vdW-DF2 run on trigonal FrLi3S2 [P-3m1] finished: hole mass (harmonic mean over directions) = 2.924 m_e, shear modulus (Hill average) = 4.52 GPa, Young's modulus (Hill average) = 11.69 GPa, elastic constant C11 = 16.32 GPa, elastic constant C12 = 7.42 GPa
HSE06+D3 run on CO2-I, external pressure of 0.5 GPa (remark: doubtful) finished: hole mass (harmonic mean over directions) = 4.630 m_e
rev-vdW-DF2 run on orthorhombic SeO2 [P212121], external pressure of 1 GPa (remark: doubtful) finished: hole mass (harmonic mean over directions) = 3.334 m_e
GLLB-SC run on hexagonal AgAlO2 [P63/mmc], sheared by +6.75% between the [0001] and [11-20] axes (remark: doubtful) finished: hole mass (harmonic mean over directions) = 4.290 m_e
r2SCAN+D3(BJ) run on monoclinic C6H4N2O [P21/c], external pressure of 2 GPa (remark: doubtful) finished: hole mass (harmonic mean over directions) = 3.434 m_e
DFT (PBEsol) run on trigonal Se, sheared by +3% between the [11-20] and [0001] axes finished: hole mass (harmonic mean over directions) = 0.466 m_e; vs observed: unstrained Se (trigonal, P3121): hole mass = 1.4 m_e (density-of-states)
DFT (PBEsol) run on GeSe2 [I-42d], +0.8% biaxial strain in the (001) plane finished: hole mass (harmonic mean over directions) = 0.391 m_e, energy relative to the unstrained cell = -0.039 meV/atom, mean in-plane stress, positive in tension = 0.075 GPa
r2SCAN meta-GGA run on Tl4SiGeS10 [P1] (remark: doubtful) finished: hole mass (harmonic mean over directions) = 1.028 m_e
r2SCAN+D3(BJ) run on trigonal GeGaBiSe [P3m1] (remark: doubtful) finished: hole mass (harmonic mean over directions) = 0.355 m_e
DFT (PBEsol) run on rutile NiF2 [P42/mnm] (remark: not the ground state) finished: hole mass (harmonic mean over directions) = 3.994 m_e, largest spin moment on one atom = 1.717 μB; vs observed: ordered moment = 2 μB (rutile, for Ni)
DFT (PBEsol) run on monoclinic In2WO6 [C2/m] finished: hole mass (harmonic mean over directions) = 1.592 m_e
HSE06+D3 run on monoclinic C3H9BrSn [P21/m] (remark: doubtful) finished: hole mass (harmonic mean over directions) = 3.070 m_e